Sc8Pt4Cu2ZnCd (P2/m), -2.4% biaxial strain in the (001) plane, other dimensions held by r2SCAN+SOC -> calculated E$_g$ 0.00 eV
intermetallic Ni$_2$Pd$_2$In$_5$Bi (P3m1, trigonal) by PBEsol+DMFT -> calculated E$_g$ 0.00 eV
Ti5Co6Cu (Immm) by HSEsol -> calculated E$_g$ 0.00 eV
molybdenum tin selenide (Mo$_{15}$Sn$_2$Se$_{19}$) (R$\bar{3}$c, rhombohedral) by LDA -> calculated E$_g$ 0.00 eV